First-principles data

When gaseous PH2(NiPr2) is calculated with PBE0-D3(BJ), the dipole moment is 1.57 D, the E_HOMO is -6.32 eV, the computed H-L gap is 6.08 eV, the ZPE is 559.8 kJ/mol, the S°_298 is 425 J/(mol K) and the ω of the strongest IR band (harmonic) is 3130 cm-1.
We ran HSE on tetragonal (P42/nmc) Hf0.25Zr0.75O2 with Sr on 3.12% of the cation sites and compensating vacancies on 1.56% of the O sites (stress-free, one quasi-random Zr24Hf7SrO63 cell) (remark: not checked against measurements; the tetragonal cell is distorted, and is tetragonal only on average) and found that its shortest pseudocubic lattice parameter is 5.099 Å, its second-longest pseudocubic lattice parameter is 5.103 Å and its length of the longest pseudocubic cell edge is 5.207 Å.
We ran optB88-vdW//rev-vdW-DF2 on the surface reaction RuCl₄(ads) + SiI₃(ads) → RuCl₃(ads) + SiClI₃(ads) on the Ru/Si-terminated (110) surface of CsCl-type RuSi (remark: this method puts whole depositions too far uphill) and found that its reaction energy with each species adsorbed separately is 1.16 eV.
We ran ωB97X-D3(BJ) on the reaction of AlH(CH₃)₂ with SiH₂Cl₂ to form AlH(SiHCl₂)(CH₃) and CH₄ in the gas phase and found that its bond length r(Al–C) (reactant 1, reacting bond) is 1.95 Å, its Mayer bond order of the reacting Al-C bond in the first reactant is 1.06, its Hirshfeld charge of Al in the first reactant is 0.55 e, its second reactant's reacting H–Si bond length is 1.47 Å and its Mayer bond order of the reacting H-Si bond in the second reactant is 0.94.
We ran r2SCAN-D4//ωB97X-D3(BJ) on the gas-phase dissociative ionization e⁻ + TiH2F2 → TiHF2 + H⁺ + 2 e⁻ (remark: not checked against measurements) and found that its thermodynamic threshold energy at 0 K is 16.14 eV.
We ran r²SCAN on an In atom (bonded to 5 O; 3.93 Å from the defect) at an O vacancy (charge +2; the missing O was bonded to 2 In and 2 Ga; nearest metals Ga at 2.2 Å, In at 2.3 Å, In at 2.5 Å, Ga at 2.8 Å and Zn at 3.3 Å) in non-crystalline In–Ga–Zn oxide with [In]:[Ga]:[Zn] = 4:1:1 (remark: not checked against measurements; a learned potential made the glass; includes a lasting rearrangement of the glass; without the cell's charged background, about 0.2 eV higher per unit of positive charge; with the core hole its sign may differ) and found that its In 1s binding energy shift without final-state effects, relative to the In average in the defect-free film is -0.05 eV and its ΔEB(In 1s, initial state) with respect to the same site in the defect-free cell is -0.02 eV.
We ran ωB97M-V//ωB97X-D3(BJ) on gaseous GaMe2(OiPr) (name: isopropoxodimethylgallium) and found that its contribution of gallium 4p atomic orbitals to the molecular orbital holding the excess electron in the relaxed anion is 45 %, its contribution of gallium 4s atomic orbitals to the molecular orbital holding the excess electron in the relaxed anion is 19 %, its contribution of carbon 2p atomic orbitals to the molecular orbital holding the excess electron in the relaxed anion is 9 %, its contribution of hydrogen 1s atomic orbitals to the molecular orbital holding the excess electron in the relaxed anion is 7 %, its contribution of oxygen 2p atomic orbitals to the molecular orbital holding the excess electron in the relaxed anion is 5 % and its contribution of carbon 2s atomic orbitals to the molecular orbital holding the excess electron in the relaxed anion is 4 %.
As measured, Ta3Sn (Pm-3n) has a = 5.278 Å (beta-W type, polycrystal, X-ray diffraction). When A15 Ta₃Sn is calculated with r²SCAN, the a-axis lattice constant is 5.293 Å.
When bare buckled-dimer Si(100), p(2×2) cell, following fluorine adsorption to 6.8 × 10¹⁴ cm⁻² (1.18 nm² slab cell) is calculated with r2SCAN+rVV10, the Q_Bader (mean) of added F bound to 1 Si is -0.87 e and the mean F-Si bond length for added fluorine bonded to 1 Si is 1.601 Å.
When the acid dissociation [Au(OH)₃(H₂O)] ⇌ [Au(OH)₄]⁻ + H⁺ in water is calculated with r2SCAN-D4/SMD//B3LYP-D4 with no outer waters and a literature proton hydration energy (remark: the same calculation in ωB97M-V/SMD missed its lab check; the method's mean absolute error on like measurements is 4.0 log units), the pK_a at 25 °C is 2.5.
When polar orthorhombic (Pca21) HfO2 with Ba on 3.12% of the cation sites and compensating vacancies on 1.56% of the O sites ((001) film at +2% biaxial strain, one quasi-random Hf31BaO63 cell, uniform polarization reversal with oxygen crossing the cation planes, through Pbcm) is calculated with r²SCAN (remark: not checked against measurements), the barrier height for polarization switching is 182.7 meV per formula unit, the reaction energy of polarization switching, E_final − E_initial, without dopant rearrangement is 0.0 meV per formula unit and the Ps = ΔP/2 along the c axis is 71.0 μC/cm2.
When N_O in amorphous In-Ga-Zn-O (In:Ga:Zn = 2:1:1) (original O-site coordination: 1 Ga + 2 In at 1.87, 2.10 and 2.25 Å, respectively) is calculated with r²SCAN (remark: a learned potential made the glass; not checked against measurements, and a related check on crystals missed; one site in one model), the (+/-) CTL above the VBM is 0.77 eV.
When the dissociation of adsorbed CH₂CHCHCCCH₂ into adsorbed CH₂CCCHCHCH and H on the Al/Ir-terminated IrAl(110) surface is calculated with harmonic transition-state theory on r2SCAN+rVV10//rev-vdW-DF2 (remark: the same calculation in rev-vdW-DF2 missed its lab check on barriers), the log10 of the forward rate constant in s⁻¹ at 200 °C is 6.6, the log10 of the forward rate constant in s⁻¹ at 300 °C is 7.8, the log10 of the forward rate constant in s⁻¹ at 400 °C is 8.6, the log10 of the reverse reaction rate per site in s⁻¹ at unit coverages and 300 °C is 5.6 and the base-10 logarithm of the reactive sticking coefficient at 300 °C is 0.0.
We ran RPBE on the Zr vacancy on Al-terminated D023 Al3Zr(101) (unreconstructed surface, lowest-energy termination) (remark: the same calculation in r2SCAN missed its lab check on pure metals' adatoms) and found that its diffusion barrier Em along [010] is 1.99 eV, its effective diffusion barrier along [010], formation energy plus migration barrier, stoichiometric crystal at 300 °C is 2.57 eV and its barrier height for diffusion in the [010] direction (lowest metastable state on the path taken as zero) is 1.63 eV.
We ran rev-vdW-DF2 on Ta(NH₃)I₅ adsorbed on the N-terminated (101̄1) surface of ε-TaN (remark: some starts fell apart, so it may be short-lived) and found that its smallest bond length between I of the adsorbate and Ta of the surface is 2.87 Å, its length of the longest Ta-I bond within the adsorbed species is 3.10 Å and its d(Ta–N) in the adsorbate is 2.23 Å.
We ran scalar-relativistic r2SCAN on a single gas-phase pair of neutral Co and Pb atoms (ΔE = E_pair − ΣE_atom, lowest electronic state identified) (remark: not checked against measurements) and found that its V(r = 0.35 Å) is 7862.7 eV, its V(r = 0.4 Å) is 5373.8 eV, its V(r = 0.45 Å) is 3801.6 eV, its V(r = 0.5 Å) is 2746.8 eV, its V(r = 0.6 Å) is 1463.8 eV and its V(r = 0.7 Å) is 815.3 eV.